crystal & space group & case & functional & result \\
\hline
Ca2LaGa3ZrSi2O14 & C2 & temperature: 300 & PET-MAD, anharmonic (SCPH), on a structure that the potential relaxed and DFT didn't & static frequency of the softest supercell mode at 300 K from SCPH with an MLIP 44 1/cm; lowest cell-doubling ω$_{static}$ (SCPH, 300 K, MLIP) 44 1/cm; lowest static optical phonon frequency at Γ, if that mode is polar (SCPH, ML potential, 300 K) 63 1/cm; σ^A (300 K, SCPH, MLIP, incl. zero-point motion) 0.22; SCPH phonon free energy at 300 K using a machine learning interatomic potential 45.5 meV/atom; onset temperature of phonon stability (SCPH, ML potential) 0.0 K \\
MoO3 & R3c & temperature: 300 & PET-MAD, anharmonic (SCPH), on a structure that the potential relaxed and DFT didn't & static frequency of the softest supercell mode at 300 K from SCPH with an MLIP 58 1/cm; lowest cell-doubling ω$_{static}$ (SCPH, 300 K, MLIP) 80 1/cm; lowest static optical phonon frequency at Γ, if that mode is polar (SCPH, ML potential, 300 K) 90 1/cm; σ^A (300 K, SCPH, MLIP, incl. zero-point motion) 0.22; SCPH phonon free energy at 300 K using a machine learning interatomic potential 48.0 meV/atom; onset temperature of phonon stability (SCPH, ML potential) 0.0 K \\
MnGaO3 & P-1 & temperature: 300 & PET-OMat, anharmonic (SCPH), on a structure that the potential relaxed and DFT didn't & static frequency of the softest supercell mode at 300 K from SCPH with an MLIP 68 1/cm; lowest cell-doubling ω$_{static}$ (SCPH, 300 K, MLIP) 71 1/cm; σ^A (300 K, SCPH, MLIP, incl. zero-point motion) 0.22; SCPH phonon free energy at 300 K using a machine learning interatomic potential 42.1 meV/atom; onset temperature of phonon stability (SCPH, ML potential) 0.0 K; degree of anharmonicity σ at 300 K from SCPH with a machine-learning interatomic potential, neglecting zero-point vibrations 0.20 \\